Computed values

the reaction Ru(cymene)(chd)(g) + 32 O3(g) → Ru(s) + 16 CO2(g) + 11 H2(g) + 32 O2(g), chd: 1,3-cyclohexadiene, cymene: p-cymene / rev-vdW-DF2 (remark: this method missed its lab check, putting depositions too far uphill) / ΔE_rxn (electronic): -103.76 eV / reaction free energy at 200 °C with each gas at 1 bar: -122.15 eV / reaction free energy at 300 °C with each gas at 1 bar: -125.68 eV / reaction free energy at 400 °C with each gas at 1 bar: -129.17 eV